Computed values

LDA on PBEsol geometries run on Re2Al (space group I4/mmm), randomly placed Re vacancies, 6.2 per 100 lattice sites, or 9% of the Re sites finished: density of states at the Fermi level = 0.51 states/(eV atom)